DFT results

TaWS3Se, Cl substituting for S (site 1 of 3) in a sheet, 1 in 18 by r²SCAN+SOC (remark: doubtful) -> work function Φ 5.5 eV
TiBi$_{4}$(101) (P4/mcc, no. 124), d$_{slab}$ = 8.9 Å by DFT-HSE06 -> work function Φ 4.2 eV
Ir$_{2}$Sn$_{3}$(100) (C2/c, no. 15), d$_{slab}$ = 9.9 Å by HSE12 -> work function Φ 4.3 eV
HfCrFeAl(110) (F$\bar{4}$3m, no. 216), d$_{slab}$ = 8.6 Å by DFT (LDA) -> work function Φ 4.3 eV